First-principles data

According to ωB97M-V//ωB97X-D3(BJ), gaseous GeF2(NH2) (name: amidodifluorogermanium) has a Ge 4s contribution to the orbital from which the electron is removed in vertical ionisation of 30 %, a N 2p contribution to the orbital from which the electron is removed in vertical ionisation of 25 %, a Ge 4p contribution to the orbital from which the electron is removed in vertical ionisation of 23 %, a F 2p contribution to the orbital from which the electron is removed in vertical ionisation of 16 %, a share of the vertical-ionization hole orbital not accounted for by the isolated atoms' occupied shells of 5 % and an RMS radius of the orbital vacated by vertical ionization of 1.7 Å.